r2SCAN+rVV10 gives a single CuInP$_2$S$_6$-type layer of CuInP$_2$Se$_6$ (ε$_{xx}$ = ε$_{yy}$ = +2%, relaxed from a polar configuration, dipole along +z) (remark: not checked against measurements) a closest In–Se contact around 6-coordinate In of 2.73 Å, a longest In–Se contact around In in 6-fold coordination of 2.89 Å and a Cu–Se bond length at 3-coordinated Cu of 2.36 Å.
RPBE on r2SCAN geometries predicts that a substitutional Sb impurity at the N site in trigonal ditantalum nitride (space group P$\bar{3}$1m) (lowest-energy inequivalent site, rich limits bounded by the elemental phases or spontaneous vacancy formation, competing compounds not considered) (remark: not checked against measurements) has a defect formation energy of dissolved Sb, Ta-rich chemical potentials, bulk Sb reference of 6.85 eV and a defect formation energy of dissolved Sb, N-rich chemical potentials, bulk Sb reference of 9.20 eV.
r2SCAN+rVV10 predicts that a neutral Sc atom on Al's site in hydrogen-covered AlN(000$\bar{1}$) (3/4 of top-layer atoms capped by H, 1.00 nm² supercell) has a change in the cell's outward dipole (with Sc in the second atomic layer, from the slab with Sc in the sixth atomic layer) of -0.01 e Å and a change in the cell's outward dipole (with Sc in the fourth atomic layer, from the slab with Sc in the sixth atomic layer) of 0.08 e Å.
harmonic transition-state theory on optB88-vdW//rev-vdW-DF2 predicts that CF(ads) → C(ads) + F(ads) on Ru(0001) covered with 3.9 C atoms nm⁻² (1.02 nm² of surface per periodic cell) (remark: the same calculation in rev-vdW-DF2 missed its lab check on clean surfaces' barriers; the layer rearranges into a higher form than its reference, and a lower one may exist; the search may have missed a lower arrangement of the layer) has a log10(k$_f$/s⁻¹) at 200 °C of -0.9, a log10(k$_f$/s⁻¹) at 300 °C of 1.5, a log10(k$_f$/s⁻¹) at 400 °C of 3.2 and a log10 k$_b$ (s⁻¹ per site, unit coverages) at 300 °C of 3.7.
a mean-field microkinetic model on r2SCAN+rVV10//rev-vdW-DF2 (worse than guessing on published processes) gives thermal ALD of Mo on Mo(111) from Mo(CO)6, then H2O (doses: 10 Pa for 2 s then 100 Pa for 10 s, with 5 s purges) (remark: this model missed its lab check; the model has no sink for the precursor's carbon, so any that stays limits growth; saturation is unsure, as dense layers rebuild the surface; no growth of Mo, with solid C favoured; that may be false, as this functional puts deposition too far uphill; the precursor alone deposits more if its residues can form a compound; not yet steady) a net Mo gain per ALD cycle at a substrate temperature of 100 °C of 0.14 atoms/nm².
optB88-vdW on rev-vdW-DF2 geometries gives an ordered monolayer of the alcohol C4H10O (R-OH → RO* + H*, R = butyl, H* on a surface anion) on uncovered (110) surface of GeO$_2$ with the rutile structure (molecules packed at 2.8 per nm², 1 to a cell) (remark: this kind of calculation missed its lab check; sensitive to the slab's thickness; such changes were mostly too negative) a ΔΦ (vacuum level shift, no band bending) of -1.66 eV.
DD-PBE0 on HSE06 geometries gives a substitutional C impurity at the O site neighboring a substitutional Nb impurity at the Zr site in monoclinic zirconia (space group P2$_1$/c) (charge -2, spin 1/2, on the O site with 4 Zr at a mean 2.21 Å, about C1 symmetry, nucleus: Zr with 6 O at 2.08 to 2.30 Å and 1 C at 2.15 Å, 3.3 Å from the atom with the most spin) (remark: not checked against measurements; the sign means little, as η is near 1) an e²qQ/h (⁹¹Zr) of -21.2 MHz.
r2SCAN+rVV10 gives the band of the bend of OH bonded to Si (the highest in wavenumber of 3 such; one mode per cell) at the reacting site after the step O-H* + Si(nPr)(OMe)3 → O-Si(OMe)3* + C3H8 on α-cristobalite SiO2(101) with 4.9 single silanols per nm² (1.6 nm² cell) (remark: not checked against measurements; the product may have lower forms) a per-cell infrared absorption intensity for light polarized normal to the surface of 9.9 km/mol.
RPBE gives AlAs (space group F-43m) (in biaxial tension in (111), equal strains in the plane, free along its normal) an average biaxial true stress at 0.8% equibiaxial strain of 1.14 GPa, an average biaxial true stress at 2% equibiaxial strain of 2.72 GPa, an average biaxial true stress at 4% equibiaxial strain of 5.05 GPa, an average biaxial true stress at 6% equibiaxial strain of 6.96 GPa, an average biaxial true stress at 8% equibiaxial strain of 8.49 GPa and an average biaxial true stress at 10% equibiaxial strain of 9.68 GPa.
r2SCAN meta-GGA gives diffusive transport of copper along the Σ3[1$\bar{1}$0](111) symmetric tilt GB in iridium (fcc) (remark: this method missed its lab check) a relative energy of substitutional Cu, referenced to the most stable Cu state there of 0.00 eV and a relative stability of the Cu_Ir–V_Ir pair (energy above the most stable Cu state there) of 1.40 eV.
r2SCAN-D4/SMD//B3LYP-D4 predicts that Si-H bond oxidation of SiF$_3$-H by H$_2$O$_2$ together with F⁻ in water (multi-step oxidation pathway, 3 extra explicit waters, 1 mol L⁻¹ pre-associated etchant) (remark: this method missed its lab check) has a ΔG(separated reactants → reactant complex) at 25 °C of 16.1 kJ/mol, a relative Gibbs energy of intermediate 1 (adduct, 25 °C, separated reactants = 0) of -1.7 kJ/mol, a ΔG(TS2, Si–O formation + H transfer) vs. separated reactants at 25 °C of 22.7 kJ/mol, a relative Gibbs energy of the adduct INT2 (25 °C, separated reactants as zero) of -2.1 kJ/mol, a free energy of the third transition state (Si-O bond breaking) with respect to the isolated reactants at 25 °C of 5.5 kJ/mol and a G$_{rel}$ of the 3rd intermediate (adduct, T = 25 °C, zero at isolated reactants) of -8.8 kJ/mol.
RPBE ΔSCF on r2SCAN+rVV10 geometries predicts that a C atom (in C2H5; bonded to 3 H and C) of the adsorbed product of the step ZnEt2 → ZnEt* + Et* on adsorbate-free Ag (111) facet (coverage 0.87 × 10¹⁴ cm⁻²) (remark: its lab check passed, but had no case like this; the product may have lower forms) has a C 1s binding energy (referenced to the Fermi level, calibrated to one measured line) of 284.19 eV.